Computed values

NbO(AsO4) [P4/n] / r²SCAN (remark: without LO-TO splitting) / highest-frequency Γ mode without LO–TO splitting 980 cm^-1
Gd2Mo4O15 [No. 2] / r2SCAN+U with independent particles and r2SCAN+U's gap / Abbe coefficient 14.0 / polarization anisotropy of the absorption onset 0.38 eV / high-frequency dielectric constant ε∞ in the independent-particle approximation 4.62 / optical absorption coefficient α at 589 nm 0.00 per μm / maximum theoretical power conversion efficiency (PCE) of a solar absorber layer 30 nm thick 0.75 %
CaTa2O6 [Pnma] / G0W0 from r2SCAN (with r2SCAN's spin-orbit coupling added) / minimum vertical band gap from one-shot GW with spin-orbit coupling 5.52 eV / calculated Eg,dir − Eg (G0W0+SOC) 0.00 eV
Ba3SbBO3 [P63/mmc] / AMSET without the carriers' screening of phonons (r2SCAN's bands fitted to HSE06's, with spin-orbit coupling) / Fröhlich scattering fraction for holes in the impurity-free crystal at 900 K 96 % / p-type power factor anisotropy at 900 K (AMSET, best-axis peak over worst-axis value at the same doping) 11.1 / AMSET best-axis power factor S²σ at optimal hole doping at 900 K 7.6 μW/(cm K²) / AMSET electrical conductivity at 900 K for a hole concentration of 10¹⁹ cm⁻³ 2 S/cm / hole mobility at p = 10¹⁹ cm⁻³ and 900 K (AMSET) 1 cm²/(V s)